{"compound": "orthorhombic VTaGe4", "space_group": "Pmc21, #26", "system": "+2% uniaxial deformation along [001]", "method": "DFT (PBEsol)", "electronic density of states near the Fermi level (within about 0.4 eV) [states/eV per atom]": 0.564, "strain energy Es [meV/atom]": 3.552, "uniaxial stress (+ tensile, − compressive) [GPa]": 3.889}
{"compound": "rutile titania", "system": "(001) in-plane biaxial strain of +1.5%, no out-of-plane cell relaxation", "method": "DFT (LDA)", "calculated smallest direct gap [eV]": 1.782, "observed": "unstrained TiO2 (rutile, P42/mnm): smallest direct gap 3.2 eV"}